Computed values

At the the study of a defect (r²SCAN, against HSE06's band edges, with one trapped carrier's self-interaction removed) level, an Al_i center in rhombohedral BiAlO3 in R3c, no. 161 shows a formation energy of the defect with the Fermi level at mid-gap, under growth conditions that favour it of 3.85 eV and an interstitial E_f at E_F = E_g/2 (elemental chemical potential) of -1.31 eV.
According to RPBE, the (113) surface plane of Ce2CoCuGe4 in Amm2, no. 38 (remark: on the Co side of (113), C next to Co, O to Ce and Co) has a ΔE‡(CO2* dissociation, RPBE) of 0.64 eV, a RPBE energy barrier for dissociative chemisorption of CO2(g) of 0.096 eV and a RPBE transition-state energy for CO2 dissociation of 0.10 eV.
At the r²SCAN+rVV10, averaged at 300 K level, AgBiMo2O8 in C2/m shows an average hole effective mass of 2.77 m0.
At the r²SCAN+rVV10 level, Au5Sn4 in I4/m, no. 87 shows a D_calc of 11.43 g/cm³, a signed distance to the hull of all other phases (positive above) of 121 meV/atom, an energy of cohesion of 3.66 eV per atom and a total density of states (TDOS) at E_F of 0.39 per eV per atom.
According to r2SCAN, SrSiTeO6 in P312, no. 149 has a D_calc of 4.89 g/cm³, a signed distance to the hull of all other phases (positive above) of 7 meV/atom and an energy of cohesion of 5.16 eV per atom.
According to r²SCAN+rVV10, a Va_Al^{0} center in calcite-type aluminum orthoborate has a change in total cell magnetization due to one vacancy of 3 μB.
According to r²SCAN+rVV10, Hf2Te in C2/m has a D_calc of 11.32 g/cm³, a signed distance to the hull of all other phases (positive above) of 10 meV/atom, an energy of cohesion of 5.87 eV per atom and a total density of states (TDOS) at E_F of 0.61 per eV per atom.
At the PBEsol level, Mo2Co3Si in P63/mmc, no. 194 shows a magnetization M of 0.00 μ_B/atom.